Calculated properties

Crystal & Space group & System & Functional & Result \\
\hline
MgTiPdIn & F-43m & on the lattice of MgScPdIn & r²SCAN & mean distance to the nearest neighbour 2.918 Å; mean distance from the Ti site to its 8 nearest neighbours 2.918 Å \\
NaGaS$_{2}$ & P-3m1, No. 164 & constrained to the NaInS$_{2}$ lattice & r²SCAN & mean distance to the nearest neighbour 2.673 Å; mean distance from the Ga site to its 6 nearest neighbours 2.565 Å \\
ScAg5Si & P4/mmm & on the lattice of ScPt5Si & r²SCAN & mean distance to the nearest neighbour 2.560 Å; mean distance from the Ag site to its first shell of neighbours 2.679 Å \\
RhPd$_{3}$ & I4/mmm, No. 139 & constrained to the RhCu$_{3}$ lattice & r²SCAN & mean distance to the nearest neighbour 2.569 Å; mean distance from the Pd site to its 12 nearest neighbours 2.581 Å \\
BaVNiP2 & I-4m2 & +1.6% biaxial strain in the (110) plane, other dimensions held & PBEsol & mean distance to the nearest neighbour 2.514 Å; shortest distance from V to its first shell of neighbours 2.305 Å; longest distance from V to its first shell of neighbours 2.305 Å \\
rhombohedral lanthanum aluminium oxide & R-3c, No. 167 & strained +2.25% in shear between [1-100] and [11-20] & r²SCAN & mean distance to the nearest neighbour 2.022 Å; shortest distance from O to its first shell of neighbours 1.892 Å; longest distance from O to its first shell of neighbours 1.914 Å \\
InScMo$_{2}$O$_{8}$ & P-3m1, No. 164 & constrained to the InAlMo$_{2}$O$_{8}$ lattice & r²SCAN & mean distance to the nearest neighbour 1.860 Å; mean distance from the Sc site to its 6 nearest neighbours 2.048 Å \\
ordered Ge$_{0.25}$Si$_{0.75}$ & R-3, No. 148 & uniaxial strain ∥ [0001]: +1%, transverse dimensions constant & r²SCAN & mean distance to the nearest neighbour 2.346 Å; shortest distance from Ge to its first shell of neighbours 2.433 Å; longest distance from Ge to its first shell of neighbours 2.452 Å \\